First-principles data

Within GGA-PBE, a Se-for-As substitution (SeAs) (next to 1 Sn and 3 Zn) in As₂SnZn (R3m) (Se doping level: 25%) is found to have a lattice constant a of 4.190 Å, a lattice constant c of 21.57 Å, a mean distance from the doped site to its 4 nearest neighbours of 2.659 Å and a change in volume per atom of 3.886 %.